First-principles data

extra lead atom in porous organosilicate glass (SiCOH) with a 2:3 methyl-to-Si ratio, charge +2, mean over cells' lowest sites by r2SCAN meta-GGA (remark: this method missed its lab check; the glass is a bond-switching model) -> dNN of Pb 2.46 angstrom